Calculated properties

TaRh2Ru (P4/mmm) by DFT (PBEsol) → resistivity ρ at 300 K 11 μΩ cm
BaPtAuIn (R3m) by DFT (PBEsol) → resistivity ρ at 300 K 22 μΩ cm
Ga₂Pt₄HfY (#187) by DFT (PBEsol) → resistivity ρ at 300 K 24 μΩ cm
Y3Sc3CuSi2 (P-62m) by r2SCAN meta-GGA (remark: doubtful) → resistivity ρ at 300 K 287 μΩ cm
CuNiLaSi (#187) by r2SCAN meta-GGA → resistivity ρ at 300 K 49 μΩ cm
Mo₃Nb₂W (#123) by r2SCAN meta-GGA → resistivity ρ at 300 K 5 μΩ cm
TaZr₅C₂N₄ (#187) by DFT (PBEsol) → resistivity ρ at 300 K 24 μΩ cm
SnPtCd (#216) by r2SCAN meta-GGA → resistivity ρ at 300 K 7 μΩ cm
AlZnMg (#189) by DFT (PBEsol) → resistivity ρ at 300 K 8 μΩ cm
Ga₂NiRuCa (#119) by r2SCAN meta-GGA → resistivity ρ at 300 K 44 μΩ cm
Ti₂TaHfN₄ (#139), constrained to the HfZrTi₂N₄ lattice by DFT (PBEsol) → resistivity ρ at 300 K 33 μΩ cm
Zn₄Rh₂La (#139), constrained to the LaRh₂Cu₄ lattice by r2SCAN meta-GGA → resistivity ρ at 300 K 25 μΩ cm